First-principles data

Task: estimate the DFT (r2SCAN) result for SrYBS₄ (P2₁/m).
Answer: CBM effective mass 0.75 m_0

Task: estimate the r2SCAN+rVV10 result for K₄CeTb₃S₈ (R3̄m).
Answer: CBM effective mass 0.66 m_0

Q: What does DFT (r2SCAN) give for CdPuF₅ (C2/c)?
A: The CBM effective mass is 22.00 m_0.

Q: What does r2SCAN+rVV10 give for BaSe2O5 (C2/c)?
A: The CBM effective mass is 1.20 m_0.

Task: estimate the r2SCAN+U result for CaFeSi₄O₁₀ (P4/ncc).
Answer: CBM effective mass 1.60 m_0

Task: estimate the DFT (r2SCAN) result for AuAl5S8 (F-43m).
Answer: CBM effective mass 0.28 m_0

Q: What does DFT (r2SCAN) give for NaBi₂SbO₆ (R3)?
A: The CBM effective mass is 1.40 m_0.

Task: estimate the DFT (r2SCAN) result for PrSeF (P4/nmm).
Answer: CBM effective mass 0.40 m_0